First-principles data

ZnIn₉Bi₂ (P4/mmm) by r2SCAN meta-GGA -> quadrupole coupling size (Bi) 110 MHz, highest NQR line (Bi) 18.3 MHz
BaLaPdS₃ (Cmcm) by r2SCAN+rVV10 -> quadrupole coupling size (La) 13.0 MHz, highest NQR line (La) 2.67 MHz
Ca₂MgCu₂ (C2/c) by r2SCAN meta-GGA -> quadrupole coupling size (Mg) 3.58 MHz, highest NQR line (Mg) 0.970 MHz, field gradient Vzz (Cu) -2.73 ×10²¹ V/m², field gradient's asymmetry (Cu) 0.71, quadrupole coupling size (Cu) 14.5 MHz, highest NQR line (Cu) 7.86 MHz
C₁₇H₁₄ClNO₅ (P1̄) by r2SCAN+rVV10 -> quadrupole coupling size (Cl) 67.6 MHz, highest NQR line (Cl) 33.9 MHz
Mn₂VCl₆ (C2/m) by r2SCAN+U+rVV10 -> quadrupole coupling size (V) 0.518 MHz, highest NQR line (V) 0.111 MHz
MgZrCu (I4mm) by r2SCAN meta-GGA -> quadrupole coupling size (Zr) 2.49 MHz, highest NQR line (Zr) 0.747 MHz, field gradient Vzz (Cu) -0.87 ×10²¹ V/m², field gradient's asymmetry (Cu) 0.00, quadrupole coupling size (Cu) 4.61 MHz, highest NQR line (Cu) 2.30 MHz
Eu₂Be₂GeO₇ (P4̄2₁m) by r2SCAN meta-GGA -> quadrupole coupling size (Ge) 4.91 MHz, highest NQR line (Ge) 0.814 MHz
Ta₂B (I4/mcm) by r2SCAN meta-GGA -> quadrupole coupling size (B) 1.33 MHz, highest NQR line (B) 0.663 MHz
BaVTeO₆ (P3̄1c) by r2SCAN meta-GGA -> quadrupole coupling size (O) 5.27 MHz, highest NQR line (O) 1.56 MHz
Sr₂MgIn₁₂ (P4/nbm) by r2SCAN meta-GGA -> quadrupole coupling size (Mg) 1.52 MHz, highest NQR line (Mg) 0.457 MHz
NiRhZnIn (Pmmm) by r2SCAN meta-GGA -> quadrupole coupling size (In) 95.3 MHz, highest NQR line (In) 15.9 MHz
BiZnCrO₅ (P2₁/c) by r2SCAN+U -> quadrupole coupling size (Zn) 12.6 MHz, highest NQR line (Zn) 3.40 MHz, field gradient Vzz (Cr) -8.67 ×10²¹ V/m², field gradient's asymmetry (Cr) 0.19, quadrupole coupling size (Cr) 31.5 MHz, highest NQR line (Cr) 15.8 MHz
HfNiSi₃ (Cmmm) by r2SCAN meta-GGA -> quadrupole coupling size (Ni) 5.01 MHz, highest NQR line (Ni) 2.52 MHz
CaCrO(AsO₄) (C2/c) by r2SCAN+U -> quadrupole coupling size (Cr) 51.1 MHz, highest NQR line (Cr) 25.6 MHz, field gradient Vzz (As) 1.86 ×10²¹ V/m², field gradient's asymmetry (As) 0.43, quadrupole coupling size (As) 14.0 MHz, highest NQR line (As) 7.20 MHz
BaAu₂GeSe₂S₂ (C2) by r2SCAN+rVV10 -> quadrupole coupling size (Ge) 4.86 MHz, highest NQR line (Ge) 0.772 MHz, field gradient Vzz (Se) -28.9 ×10²¹ V/m², field gradient's asymmetry (Se) 0.85, field gradient Vzz (S) -12.5 ×10²¹ V/m², field gradient's asymmetry (S) 0.89
NiPd₂Sb₄ (C2/m) by r2SCAN meta-GGA -> quadrupole coupling size (Pd) 42.4 MHz, highest NQR line (Pd) 12.2 MHz
La₆MgGa (I4/mmm) by r2SCAN meta-GGA -> quadrupole coupling size (Ga) 6.77 MHz, highest NQR line (Ga) 3.38 MHz
SrMg30NiO32 (P4/mmm) by r2SCAN+U -> quadrupole coupling size (Ni) 6.56 MHz, highest NQR line (Ni) 3.28 MHz
GdPdZn (P6̄2m) by r2SCAN meta-GGA -> quadrupole coupling size (Zn) 3.69 MHz, highest NQR line (Zn) 0.980 MHz
CsI₂Br (Pnma) by r2SCAN+rVV10 -> quadrupole coupling size (Br) 242 MHz, highest NQR line (Br) 121 MHz
Li4ScSbO6 (C2) by r2SCAN meta-GGA -> quadrupole coupling size (Sb) 16.4 MHz, highest NQR line (Sb) 4.55 MHz
ZnScCrO₄ (Imma) by r2SCAN+U -> quadrupole coupling size (Sc) 11.2 MHz, highest NQR line (Sc) 2.24 MHz, field gradient Vzz (Cr) -1.18 ×10²¹ V/m², field gradient's asymmetry (Cr) 0.09, quadrupole coupling size (Cr) 4.27 MHz, highest NQR line (Cr) 2.14 MHz
VOF (P2₁/c) by r2SCAN+U -> quadrupole coupling size (O) 0.947 MHz, highest NQR line (O) 0.251 MHz, field gradient Vzz (F) -7.45 ×10²¹ V/m², field gradient's asymmetry (F) 0.50
Sr₂MgAu₇ (P4̄m2) by r2SCAN meta-GGA -> quadrupole coupling size (Mg) 2.63 MHz, highest NQR line (Mg) 0.788 MHz
MoCoZn₂ (P4mm) by r2SCAN meta-GGA -> quadrupole coupling size (Co) 20.5 MHz, highest NQR line (Co) 4.39 MHz
Ni2PdAl2 (P4/mbm) by r2SCAN meta-GGA -> quadrupole coupling size (Al) 7.35 MHz, highest NQR line (Al) 1.95 MHz
Hf₄TiN₄ (I4/m) by r2SCAN meta-GGA -> quadrupole coupling size (Ti) 2.79 MHz, highest NQR line (Ti) 0.598 MHz, field gradient Vzz (N) -0.59 ×10²¹ V/m², field gradient's asymmetry (N) 0.25, quadrupole coupling size (N) 0.290 MHz, highest NQR line (N) 0.236 MHz
Sc₃NiAu₂Zn₃ (P6̄2m) by r2SCAN meta-GGA -> quadrupole coupling size (Zn) 4.11 MHz, highest NQR line (Zn) 1.23 MHz
Sr₂Pt₇GaP₃ (I4̄m2) by r2SCAN meta-GGA -> quadrupole coupling size (Ga) 2.15 MHz, highest NQR line (Ga) 1.07 MHz
CaGaAlSe4 (P4/nbm) by r2SCAN+rVV10 -> quadrupole coupling size (Ga) 5.56 MHz, highest NQR line (Ga) 2.78 MHz, field gradient Vzz (Al) -0.65 ×10²¹ V/m², field gradient's asymmetry (Al) 0.00, quadrupole coupling size (Al) 2.32 MHz, highest NQR line (Al) 0.695 MHz
CaLa2InN (P4/mmm) by r2SCAN+rVV10 -> quadrupole coupling size (La) 121 MHz, highest NQR line (La) 26.0 MHz, field gradient Vzz (In) 0.97 ×10²¹ V/m², field gradient's asymmetry (In) 0.00, quadrupole coupling size (In) 18.1 MHz, highest NQR line (In) 3.02 MHz
BaIrB (Cmce) by r2SCAN meta-GGA -> quadrupole coupling size (B) 1.93 MHz, highest NQR line (B) 1.11 MHz